formula  symmetry  system  theory  result
SiGe  P6_3/mmc, #194  -  DFT-r2SCAN  volume per atom 17.8 Å3/atom
Tl2Ga2SSe3  -  isolated sheet  DFT-PBE  mean nearest-neighbour (NN) spacing 2.584 Å; z_max − z_min of the atomic positions 5.234 Å; a-axis lattice constant 3.952 Å; lattice parameter b 6.840 Å; mean distance d_avg of the 4 nearest atoms from the Tl site 2.654 Å
ScZrCo2In  Cmmm, #65  -  DFT-PBE  electronic DOS in a window of about ±0.2 eV centered on the Fermi energy 1.087 states/eV per atom
SnGe2Te3  I4/mmm, #139  -  DFT-PBE  volume per atom 29.5 Å3/atom
HgZnSe2  P3m1, #156  -  Stillinger-Weber (force field)  volume per atom 25.3 Å3/atom
InGaAlP3  Cm  -  DFT-PBE  a-axis lattice constant 13.25 Å; lattice parameter b 3.991 Å; lattice parameter c 5.658 Å; density 3.737 g cm⁻³; mean nearest-neighbour (NN) spacing 2.409 Å; lattice angle β of the conventional cell 115.3 °
Mo4STe7  Pm, #6  shear strain of +2.4% between the [100] and [001] directions  DFT (LDA)  strain-induced change in total energy 0.847 meV per atom; tangential stress 0.471 GPa
Pt4VNb3O13  R3m  -  PBE+U  highest spin magnetic moment among all atomic sites 0.220 μB
SnGeC14  P-4m2  at 4 GPa  PBE0@PBE  theoretical direct gap Eg,dir 3.548 eV
Be3ZnS2Te2  R3m  -  PBEsol+D3(BJ)  formation energy from the elements -0.58 eV per atom
chalcopyrite-type ZGP  -  +1% [001] uniaxial strain  optB88-vdW  electron effective mass 0.08 m_e
TiVO4  Cmmm, #65  +1% [001] uniaxial strain  PW91  magnetic moment per atom 0.17 Bohr magnetons per atom